{"formula": "LiRhBi", "sg": "P4/nmm", "xc": "r²SCAN", "shear modulus [GPa]": 21, "Young's modulus [GPa]": 56}